DFT results

Compound & System & Theory & Remark & Indium-115 quadrupolar coupling C_Q [MHz] & Quadrupolar asymmetry parameter η$_{Q}$ \\
\hline
amorphous InGaZnO4 of low density (5.53 g/cm³) & In atom (with a share of the trapped electrons; neighbours O at 2.14, 2.21, 2.22 and 2.56 Å; nearest metal Ga at 2.65 Å; 1.84 Å from the defect) at an O vacancy (charge 0; the missing O was bonded to 2 In and 1 Ga; nearest metals Ga at 1.8 Å, In at 1.8 Å, In at 2.7 Å, Ga at 2.9 Å and Zn at 3.3 Å) & LAK on r²SCAN geometries & such values missed their lab check, which had only other elements; a learned potential made the glass & -400 & 0.34 \\